Sc2PdCu (P4/mmm) by r2SCAN+rVV10 (remark: doubtful: it includes the strain energy of another functional's geometry) -> formation energy -0.61 eV/atom
Pt5Ni (P4/mmm) by hybrid DFT (HSE06) (remark: doubtful) -> formation energy -0.17 eV/atom
Rb2LiBiCl6 (Fm-3m) by MACE-MPA-0 (machine-learned potential) -> formation energy -1.69 eV/atom
L12 Pt3Ag by BEEF-vdW -> formation energy 0.02 eV/atom
InFBrI (R3m) by rVV10 -> formation energy -1.28 eV/atom
ordered Ca2Mg0.5Cd0.5Pd2 (C2/m) by PET-OMAD-S (machine-learned potential) -> formation energy -0.64 eV/atom
HfRuRh2B (P4/mmm) by DFT (r2SCAN) -> formation energy -0.71 eV/atom
MnFe2Ni3 (P4/mmm) by PET-OMat-S (machine-learned potential) -> formation energy 0.01 eV/atom
Mg2HgZn2Te5 (R3m) by r2SCAN+D3(BJ) (remark: doubtful: it includes the strain energy of another functional's geometry) -> formation energy -0.63 eV/atom
Fr2Li3I2Br3 (C2/m) by hybrid DFT (HSE06) -> formation energy -1.68 eV/atom
CaPdCuP2 (I-4m2) by DFT (r2SCAN) -> formation energy -0.81 eV/atom
In2AlSb3 (Cm) by DFT-PBEsol -> formation energy 0.02 eV/atom
Ru5Pt (P-62m) by DFT (r2SCAN) -> formation energy 0.01 eV/atom
Cs5F4I (C2/m) by hybrid DFT (HSE06) -> formation energy -2.47 eV/atom
Ta2CrFe (P4/mmm) by SevenNet-0 (machine-learned potential) -> formation energy -0.22 eV/atom
VNiPt2 (P4/mmm) by PET-OMat-S (machine-learned potential) -> formation energy -0.40 eV/atom
HfCu2 (I4/mmm) by hybrid DFT (HSE06) (remark: doubtful: it includes the strain energy of another functional's geometry) -> formation energy -0.09 eV/atom
LaAgMg4In (P4/mmm) by DFT (r2SCAN) -> formation energy -0.23 eV/atom
SrSnF6 (P312) by MS0 -> formation energy -3.09 eV/atom
WMo2Pt (P42/mmc) by SCAN+rVV10 (remark: doubtful: it includes the strain energy of another functional's geometry) -> formation energy -0.15 eV/atom
RbKPdBr4 (Pmmm) by vdW-DF2 -> formation energy -1.46 eV/atom
ordered Ba0.5Ca0.5SbN (P-4m2) by DFT-PBEsol -> formation energy -0.36 eV/atom
Nb3Cu2AuZn6 (Cmmm) by DFT (LDA) (remark: doubtful: it includes the strain energy of another functional's geometry) -> formation energy -0.11 eV/atom
KCdSbCl6 (P312) by DFT (LDA) -> formation energy -1.36 eV/atom
MnCo3Se4 (P-43m) by DFT-PBEsol -> formation energy -0.28 eV/atom
Y4Fe4B3C (I4mm) by DFT (r2SCAN) -> formation energy -0.29 eV/atom
Lu2AgSn (Fm-3m) by hybrid DFT (HSE06) (remark: doubtful: it includes the strain energy of another functional's geometry) -> formation energy -0.48 eV/atom
KLi2Ag2NBr2 (R-3m) by hybrid DFT (HSE06) (remark: doubtful: it includes the strain energy of another functional's geometry) -> formation energy -0.52 eV/atom
RbLaTl2I6 (R3) by hybrid DFT (HSE06) -> formation energy -1.40 eV/atom
Sc3Au (Pm-3n) by hybrid DFT (HSE06) (remark: doubtful: it includes the strain energy of another functional's geometry) -> formation energy -0.37 eV/atom
ordered RbAl0.75Ga0.25Si0.5Ge0.5 (Imm2) by PET-MAD-S 1.6 (machine-learned potential) -> formation energy -0.15 eV/atom
LiVOsPb (F-43m) by hybrid DFT (HSE06) (remark: doubtful: it includes the strain energy of another functional's geometry) -> formation energy 0.03 eV/atom